First-principles data

compound	space group	system	method	result
ThTe₂I₂	#12	light: 520, lifetime: 1, gap: HSE06, bands: semilocal	AMSET (on r2SCAN's bands)	electron mobility in the cell 27.5 cm²/(V s); μh in the photovoltaic cell 4.8 cm²/(V s)
Fe₃Co₄	#148	(145̄0) surface plane	r2SCAN	work function 4.89 eV
SrZr2O5	P2/m	no spin	r2SCAN	E_form -3.39 eV atom⁻¹
Y₂CoNi₉	#65	-	r2SCAN	largest atomic magnetic moment 1.90 Bohr magnetons; magnetisation μ0M 0.37 T; absolute spin polarisation at the Fermi level 56 %; energy gain of the FM state over the most stable alternative spin configuration 42 meV per magnetic atom